Within r2SCAN+rVV10, the band of the Si-O stretch of OH bonded to Si (mixed with the motion of the slab's own bonds; 2 modes per cell) at the reacting site before the step O-HfCl3* + tBuOH → O-HfCl2(OtBu)* + HCl (earlier: HfCl4 binds at O-H and loses Cl as HCl) on OH-terminated α-cristobalite SiO2(101) with 4.9 single Si-OH groups per nm² (A_cell = 1.6 nm²) (remark: such values missed their lab check in r2SCAN+rVV10) is found to have an intensity-weighted harmonic frequency ΣI_iω_i/ΣI_i of 983 cm-1 and an ω_harm (D in place of H) of 958 cm-1.